According to HSE06 hybrid DFT, the (100) facet of tetragonal HfNi8 [I4/mmm, No. 139] (7.6 Å slab) has a net magnetic moment μ of 0.6 μB/atom.
According to HSE06 hybrid DFT, a (001) surface slab of NiAu (thickness t ≈ 14 Å) has a net magnetic moment μ of 0.4 μB/atom.